When the TaTcIrAl(110) surface (space group F-43m) (13.1 Å film) is calculated with r²SCAN+SOC, the electronic density of states near the Fermi level (within about 0.2 eV) is 0.373 states/eV per atom.
When ZrTiFe2 (space group P4/mmm) is calculated with r2SCAN, the electronic density of states near the Fermi level (within about 0.2 eV) is 0.217 states/eV per atom and the mean magnitude of the group velocity on the Fermi surface is 4.048 10⁵ m/s.
When the LaY4P5(001) surface (space group Immm) (10.0 Å film) is calculated with HSE06, the electronic density of states near the Fermi level (within about 0.2 eV) is 0.126 states/eV per atom.
We ran SG4 on the Pd8AuSn2(001) surface (space group Immm) (17.9 Å film) and found that its electronic density of states near the Fermi level (within about 0.2 eV) is 0.489 states/eV per atom.